r²SCANh predicts that Ag2HfSeO6 in R3 (at the lattice parameters of Ag2HfTeO6) has a calculated band gap of 1.6 eV.
vdW-DF-cx gives 1T-manganese ditelluride a calculated band gap of 0.0 eV.
HSE06 predicts that V5MoC4 in P4/m has a calculated band gap of 0.0 eV.
TM predicts that Sr2LaFe3O9 in P-3m1 has a calculated band gap of 0.0 eV.